compound  case  functional  remark  result
a-SiO2 (4.1 OH/nm²)  reaction O-H* + Hf(MeCp)2Me(OMe) → O-Hf(MeCp)2(OMe)* + CH4 (Hf(MeCp)2Me(OMe) = methoxo(methyl)bis(methylcyclopentadienyl)hafnium) at a full inhibitor layer of (dimethylamino)trimethylsilane (bound by SiMe3(NMe2) + H* → SiC3H9* + C2H7N; 2.8 per nm²), A = 1.45 nm², P = 10 Pa  transition-state theory on rev-vdW-DF2//r2SCAN+rVV10  not checked against measurements; a structure isn't fully relaxed; from a constrained structure, not a true saddle; one patch of a glass that a learned potential made; the final products' energy is unknown; the slab has a lower form; with estimated vibrations  log10(net TOF / s⁻¹) at 150 °C, without competing reactions -40.2; log10(net TOF / s⁻¹) at 250 °C, without competing reactions -33.3; log10(net TOF / s⁻¹) at 350 °C, without competing reactions -28.5
amorphous Si3N4 with 4.3 NH2 and 4.3 NH per nm²  reaction N-H* + MoO2Cl2 → N-MoO2Cl* + HCl at a full inhibitor layer of butyltrihydroxysilane (bound by Si(nBu)(OH)3 + NH2* → SiC4H11O3* + NH3; 3.4 per nm²), less one molecule per cell,, 1.16 nm² cell, gas at 10 Pa  transition-state theory on r2SCAN+rVV10  not checked against measurements; an unconfirmed saddle; its edge-sharing tetrahedra may be unusually reactive; one patch of a glass that a learned potential made; the reference layer relaxed to a lower form; the separated products may be too high; the slab has a lower form; with estimated vibrations  log10(net TOF / s⁻¹) at 250 °C, without competing reactions 2.5; log10(net TOF / s⁻¹) at 400 °C, without competing reactions 2.4; log10(net TOF / s⁻¹) at 550 °C, without competing reactions 2.2